Computed values

HSE06 run on θ-aluminum oxide [C2/m, no. 12], V(O)-F(O) complex, charge 0, spin 1/2, on the O site with 3 Al at a mean 1.83 Å and the O site with 3 Al at a mean 1.79 Å, about C1 symmetry, nucleus: Al with 5 O at 1.88 to 2.04 Å, 2.84 Å from the atom with the most spin (remark: the isotropic part lacks core polarization) finished: principal ²⁷Al hyperfine value (smallest in size) = 554 MHz, principal ²⁷Al hyperfine value (middle in size) = 554 MHz, principal ²⁷Al hyperfine value (largest in size) = 617 MHz
rev-vdW-DF2 run on MoSe2/WSe2/MoSe2 trilayer with AbA CaC AcA stacking (bottom to top), stacking notation starts at the bottom, capitals mark anions, common in-plane lattice imposed on the layers (remark: not checked against measurements; sensitive to the choice of valence shells) finished: interlayer binding energy (per interface) = 22.72 meV/Å²
RPBE//rev-vdW-DF2 run on HCOOH* dissociation to COOH* and H* on the Mo(321) surface at a Cp precoverage of 2.4 nm⁻², 1.67 nm² surface supercell (remark: the layer has a lower arrangement that the search missed; the barrier may be far too high, as the path may not begin at the reactant's lowest pose; any barrier to entering the layer is left out) finished: energy of the transition state relative to the gas-phase reactant = 0.15 eV
transition-state theory on HSE06-D3(BJ)//r2SCAN+rVV10 run on bare β-Ga2O3(010), reaction NH3 → NH2* + H* (dissociative adsorption), surface cell area 1.37 nm² (remark: r2SCAN+rVV10 missed its lab check on barriers) finished: log10 of the rate constant of crossing the barrier in s⁻¹ (from the adsorbed state, 100 °C) = 3.6, log10 of the rate constant of crossing the barrier in s⁻¹ (from the adsorbed state, 200 °C) = 5.4, log10 of the rate constant of crossing the barrier in s⁻¹ (from the adsorbed state, 300 °C) = 6.7, log10 of the rate constant of crossing the barrier in s⁻¹ (from the adsorbed state, 400 °C) = 7.5